O as an interstitial at the interface of CoSi2(001) on Si(001), sevenfold, 1.69×10¹⁴ per cm² by HSE (remark: another sort of site lies lower; a lone dopant may differ; an idealized interface; the same calculation in r2SCAN failed its lab check) -> n-type Schottky barrier height 0.72 eV, p-type Schottky barrier height 0.43 eV